Simulation summary

Compound & Space group & System & Theory & Remark & Result \\
\hline
TiSc3N2 & P63/mmc, hexagonal & at 6 gigapascals & LAK & - & calculated band gap Eg 0.00 eV \\
CuCsAs & C2/m, monoclinic & under biaxial strain of -0.5% in the (100) plane & HSE12s & doubtful: the k-mesh, or the interpolation on it, may be too coarse & strain energy 0.344 meV atom⁻¹; average in-plane normal stress (+ tensile, − compressive) -0.324 GPa \\